Calculated properties

* amorphous Ga-Zn oxide (Ga:Zn = 1:1), O atom (bonded to 2 Ga and 1 Zn; 2.36 Å from the defect) at an O vacancy (charge +2; the missing O was bonded to 2 Ga and 1 Zn; nearest metals Zn at 1.8 Å, Ga at 2.0 Å, Ga at 2.4 Å, Ga at 3.0 Å and Zn at 3.2 Å): DFT-r2SCAN (remark: such values missed their lab check; a learned potential made the glass; the sign means little, as η is near 1) oxygen-17 quadrupolar coupling C_Q 5.24 MHz, quadrupolar asymmetry parameter ηQ 0.93
* a-GaZnO (Ga:Zn = 1:5), O atom (bonded to 4 Zn; 3.32 Å from the defect) at interstitial H (charge +1; as a hydroxyl; nearest metals Zn at 2.4 Å, Zn at 2.6 Å, Zn at 3.1 Å, Ga at 3.1 Å and Zn at 3.1 Å): LAK on r²SCAN geometries (remark: such values missed their lab check; a learned potential made the glass) oxygen-17 quadrupolar coupling C_Q 2.90 MHz
* In₂O₃ in the amorphous state, O atom (neighbours In at 2.11 Å (which has 5 O), In at 2.18 Å (5 O), In at 2.27 Å (6 O), In at 2.27 Å (6 O); 2.71 Å from the defect) at an O vacancy (charge 0; the missing O was bonded to 4 In; nearest metals In at 2.0 Å, In at 2.1 Å, In at 2.3 Å, In at 2.8 Å and In at 3.4 Å): LAK on r²SCAN geometries (remark: such values missed their lab check; a learned potential made the glass; the structure isn't a minimum in HSE06; it may ionize in a larger cell; the sign means little, as η is near 1) oxygen-17 quadrupolar coupling C_Q -1.58 MHz, quadrupolar asymmetry parameter ηQ 0.89
* a-InGaO (In:Ga = 2:1), O atom (bonded to 1 In and 2 Ga; 3.48 Å from the defect) at an O vacancy holding one H (charge -1; as H on metal; the missing O was bonded to 2 In and 1 Ga; nearest metals Ga at 1.6 Å, In at 1.9 Å, In at 2.4 Å, In at 3.1 Å and Ga at 3.1 Å): LAK on r²SCAN geometries (remark: such values missed their lab check; a learned potential made the glass; metals trap two of the electrons, and in HSE06 such forms are almost never as stable as charge +1) oxygen-17 quadrupolar coupling C_Q 4.93 MHz
* a-InZnO (In:Zn = 1:2), O atom (bonded to 3 In and 1 Zn at 2.00 to 2.20 Å), defect-free, quenched sample 4: DFT-r2SCAN (remark: such values missed their lab check; a learned potential made the glass; the sign means little, as η is near 1) oxygen-17 quadrupolar coupling C_Q 2.05 MHz, quadrupolar asymmetry parameter ηQ 0.95
* amorphous oxide with a metal composition of In:Ga:Zn = 1:3:2, O atom (bonded to 2 Ga and 1 Zn at 1.84 to 1.99 Å), defect-free, quenched sample 8: DFT-r2SCAN (remark: such values missed their lab check; a learned potential made the glass) oxygen-17 quadrupolar coupling C_Q 4.06 MHz, quadrupolar asymmetry parameter ηQ 0.73
* amorphous oxide with a metal composition of In:Ga:Zn = 2:3:1, O atom (bonded to 3 In and 1 Ga at 2.13 to 2.16 Å), defect-free, quenched sample 6: DFT-r2SCAN (remark: such values missed their lab check; a learned potential made the glass) oxygen-17 quadrupolar coupling C_Q 2.27 MHz, quadrupolar asymmetry parameter ηQ 0.81
* amorphous In-Zn oxide (In:Zn = 5:1), O atom (bonded to 3 In and 1 Zn; to 3 In without the defect; 3.83 Å from the defect) at interstitial H (charge -1; as a hydroxyl; nearest metals In at 2.6 Å, In at 3.0 Å, In at 3.0 Å, In at 3.3 Å and In at 3.3 Å): LAK on r²SCAN geometries (remark: such values missed their lab check; a learned potential made the glass; the structure isn't a minimum in HSE06; it may ionize in a larger cell; metals trap two of the electrons, and in HSE06 such forms are almost never as stable as charge +1; includes a lasting rearrangement of the glass) oxygen-17 quadrupolar coupling C_Q -2.16 MHz
* amorphous oxide with a metal composition of In:Ga:Zn = 1:2:1, O atom (bonded to 2 Ga; 3.14 Å from the defect) at an O vacancy (charge 0; the missing O was bonded to 1 In and 2 Zn; nearest metals Zn at 1.6 Å, In at 1.6 Å, Zn at 1.9 Å, Ga at 3.4 Å and Ga at 3.6 Å): LAK on r²SCAN geometries (remark: such values missed their lab check; a learned potential made the glass) oxygen-17 quadrupolar coupling C_Q 3.84 MHz
* amorphous oxide with a metal composition of In:Ga:Zn = 2:1:1, O atom (bonded to 1 In, 1 Ga and 1 Zn; 2.49 Å from the defect) at an O vacancy with one H 2.1 Å away (charge -1; as H on metal; the missing O was bonded to 2 In and 1 Ga; the metals nearest to the vacant site are Ga at 1.5 Å, In at 1.7 Å, In at 2.3 Å, Ga at 3.8 Å and In at 3.9 Å): HSE06 on r²SCAN geometries (remark: such values missed their lab check; a learned potential made the glass; metals trap two of the electrons, and in HSE06 such forms are almost never as stable as charge +1) oxygen-17 quadrupolar coupling C_Q 6.13 MHz
* amorphous oxide with a metal composition of In:Ga:Zn = 3:1:2, O atom (bonded to 2 In and 2 Ga; 3.97 Å from the defect) at an O vacancy holding one H (charge -1; as H on metal; the missing O was bonded to 1 In and 3 Zn; nearest metals Zn at 1.7 Å, Zn at 1.9 Å, In at 2.0 Å, Zn at 2.1 Å and Zn at 3.3 Å): HSE06 on r²SCAN geometries (remark: such values missed their lab check; a learned potential made the glass; it may ionize in a larger cell; metals trap two of the electrons, and in HSE06 such forms are almost never as stable as charge +1) oxygen-17 quadrupolar coupling C_Q 3.83 MHz
* a-InZnO (In:Zn = 1:5), O atom (bonded to 4 Zn; 2.65 Å from the defect) at an O vacancy holding two H (charge 0; as two H on metals; the missing O was bonded to 4 Zn; nearest metals Zn at 1.9 Å, Zn at 1.9 Å, Zn at 2.3 Å, Zn at 2.4 Å and Zn at 3.1 Å): HSE06 on r²SCAN geometries (remark: such values missed their lab check; a learned potential made the glass) oxygen-17 quadrupolar coupling C_Q 2.03 MHz
* a-GaZnO (Ga:Zn = 1:2), O atom (bonded to 1 Ga and 2 Zn; to 2 Ga and 1 Zn without the defect; 3.60 Å from the defect) at interstitial H (charge -1; as a hydroxyl; nearest metals Ga at 2.3 Å, Ga at 2.5 Å, Ga at 2.5 Å, Zn at 3.0 Å and Zn at 3.5 Å): HSE06 on r²SCAN geometries (remark: such values missed their lab check; a learned potential made the glass; metals trap two of the electrons, and in HSE06 such forms are almost never as stable as charge +1) oxygen-17 quadrupolar coupling C_Q 3.60 MHz
* amorphous oxide with a metal composition of In:Ga:Zn = 1:1:4, O atom (bonded to 1 In and 2 Zn; to 2 In and 2 Zn without the defect; 1.54 Å from the defect) at interstitial H (charge -1; as a hydroxyl; nearest metals Zn at 2.3 Å, Zn at 2.5 Å, Zn at 2.5 Å, Zn at 2.6 Å and Zn at 2.9 Å): DFT-r2SCAN (remark: such values missed their lab check; a learned potential made the glass; metals trap two of the electrons, and in HSE06 such forms are almost never as stable as charge +1; includes a lasting rearrangement of the glass) oxygen-17 quadrupolar coupling C_Q 2.42 MHz, quadrupolar asymmetry parameter ηQ 0.38
* amorphous oxide with a metal composition of In:Ga:Zn = 5:1:6, O atom (bonded to 1 Ga and 2 Zn; 3.08 Å from the defect) at interstitial H (charge +1; as a hydroxyl; nearest metals Zn at 2.4 Å, Ga at 2.5 Å, In at 2.7 Å, In at 2.7 Å and In at 3.0 Å): LAK on r²SCAN geometries (remark: such values missed their lab check; a learned potential made the glass; includes a lasting rearrangement of the glass) oxygen-17 quadrupolar coupling C_Q 4.27 MHz
* amorphous In-Ga-Zn oxide (In:Ga:Zn = 1:1:2), O atom (bonded to 1 In and 3 Zn; to 2 In and 2 Zn without the defect; 2.94 Å from the defect) at interstitial H (charge +1; as a hydroxyl; nearest metals Zn at 2.4 Å, Zn at 2.4 Å, Zn at 2.5 Å, In at 2.7 Å and Zn at 2.8 Å): LAK on r²SCAN geometries (remark: such values missed their lab check; a learned potential made the glass; includes a lasting rearrangement of the glass) oxygen-17 quadrupolar coupling C_Q 3.54 MHz
* amorphous oxide with a metal composition of In:Ga:Zn = 10:1:1, O atom (bonded to 3 In and 1 Zn; 3.85 Å from the defect) at interstitial H (charge -1; as a hydroxyl; nearest metals Zn at 2.5 Å, In at 2.6 Å, In at 2.8 Å, In at 2.9 Å and In at 3.3 Å): LAK on r²SCAN geometries (remark: such values missed their lab check; a learned potential made the glass; it may ionize in a larger cell; metals trap two of the electrons, and in HSE06 such forms are almost never as stable as charge +1) oxygen-17 quadrupolar coupling C_Q 3.82 MHz
* a-InZnO (In:Zn = 1:1), O atom (bonded to 1 In and 3 Zn; 3.00 Å from the defect) at an O vacancy holding two H (charge +2; as one H on metal and a hydroxyl; the missing O was bonded to 3 In; nearest metals In at 1.9 Å, In at 2.3 Å, In at 2.7 Å, Zn at 3.3 Å and Zn at 3.4 Å): DFT-r2SCAN (remark: such values missed their lab check; a learned potential made the glass; includes a lasting rearrangement of the glass) oxygen-17 quadrupolar coupling C_Q -2.19 MHz, quadrupolar asymmetry parameter ηQ 0.60
* amorphous In-Ga oxide (In:Ga = 1:5), O atom (bonded to 3 Ga; 3.29 Å from the defect) at interstitial H (charge -1; as H on metal; nearest metals Ga at 1.5 Å, In at 2.5 Å, Ga at 2.8 Å, Ga at 2.9 Å and Ga at 3.2 Å): LAK on r²SCAN geometries (remark: such values missed their lab check; a learned potential made the glass; usually not the lowest form at this charge) oxygen-17 quadrupolar coupling C_Q 4.24 MHz
* amorphous In-Ga-Zn oxide (In:Ga:Zn = 4:2:3), O atom (bonded to 3 In and 1 Zn; 3.70 Å from the defect) at an O vacancy with one H 2.7 Å away (charge -1; as H on metal; the missing O was bonded to 1 In, 1 Ga and 1 Zn; the metals nearest to the vacant site are Zn at 1.8 Å, In at 1.8 Å, In at 2.8 Å, In at 2.9 Å and Ga at 3.1 Å): DFT-r2SCAN (remark: such values missed their lab check; a learned potential made the glass; metals trap two of the electrons, and in HSE06 such forms are almost never as stable as charge +1) oxygen-17 quadrupolar coupling C_Q 2.14 MHz, quadrupolar asymmetry parameter ηQ 0.69
* a-InZnO (In:Zn = 2:1), O atom (bonded to 2 In and 1 Zn; 3.01 Å from the defect) at an O vacancy (charge 0; the missing O was bonded to 3 In; nearest metals In at 1.6 Å, In at 2.0 Å, In at 2.4 Å, Zn at 3.1 Å and In at 3.5 Å): LAK on r²SCAN geometries (remark: such values missed their lab check; a learned potential made the glass) oxygen-17 quadrupolar coupling C_Q 4.00 MHz
* a-InGaO (In:Ga = 1:1), O atom (bonded to 1 In and 2 Ga; 1.74 Å from the defect) at an O vacancy holding two H (charge +2; as one H on metal and a hydroxyl; the missing O was bonded to 3 Ga; nearest metals Ga at 1.9 Å, Ga at 2.0 Å, Ga at 2.4 Å, In at 3.3 Å and Ga at 3.3 Å): LAK on r²SCAN geometries (remark: such values missed their lab check; a learned potential made the glass) oxygen-17 quadrupolar coupling C_Q -3.13 MHz
* amorphous oxide with a metal composition of In:Ga:Zn = 3:2:1, O atom (bonded to 2 In and 2 Ga; 2.74 Å from the defect) at an O vacancy holding two H (charge 0; as two H on metals; the missing O was bonded to 1 In, 1 Ga and 1 Zn; nearest metals Ga at 1.8 Å, Zn at 1.9 Å, In at 2.2 Å, Ga at 3.2 Å and Ga at 3.5 Å): HSE06 on r²SCAN geometries (remark: such values missed their lab check; a learned potential made the glass) oxygen-17 quadrupolar coupling C_Q 2.48 MHz
* amorphous In-Ga-Zn oxide (In:Ga:Zn = 1:4:1), O atom (bonded to 2 Ga and 1 Zn at 1.88 to 1.94 Å), defect-free, quenched sample 4: HSE06 on r²SCAN geometries (remark: such values missed their lab check; a learned potential made the glass; the sign means little, as η is near 1) oxygen-17 quadrupolar coupling C_Q 3.42 MHz